DFT results

crystal & system & functional & remark & highest-frequency Γ mode without LO–TO splitting [cm⁻¹] \\
\hline
cubic perovskite CsPbCl3 & -1.6% (001) biaxial strain & SevenNet-0 (machine-learned potential) & without LO-TO splitting & 131 \\